ωB97M-V//ωB97X-D3(BJ) gives gaseous Cu(NH2)(acac) (name: (acetylacetonato)(amido)copper) (remark: a ground state's spin is unsure; spin-contaminated) an energy of the optimised cation relative to the vertically ionised molecule of -0.27 eV.